DFT results

compound	space group	case	method	result
VZrTe4	P21/m	-	r²SCAN+rVV10	formation energy -0.74 eV/atom
CoGeS4	P1	no spin	r²SCAN+rVV10	density 3.95 g/cm³; cohesive energy 3.93 eV/atom; states at Fermi level 0.395 per eV per atom
VRhS4	Pca21	-	r²SCAN+rVV10	density 4.73 g/cm³; energy above competing phases 79 meV/atom; cohesive energy 4.60 eV/atom; states at Fermi level 0.41 per eV per atom
WSb2F	P-3	-	r²SCAN+rVV10	volume 22.2 Å³/atom